{"compound": "bare Co(0001) versus amorphous SiO2 with 4.1 OH per nm²", "system": "initial uptake of MoCl5 after the inhibitor bis(dimethylamino)dimethylsilane (100 Pa; a full layer wherever it stays), precursor at 10 Pa", "method": "transition-state theory on rev-vdW-DF2//r2SCAN+rVV10 (no better than guessing on published processes)", "remark": "this method missed its lab check on sticking probabilities; first steps on ideal surfaces, not a film's selectivity; one patch of a glass that a learned potential made; the slab has a lower form; this approach missed its lab check on selectivity", "log10 of the uptake rate on Co(0001) over that on SiO2 (250 °C)": 9.2}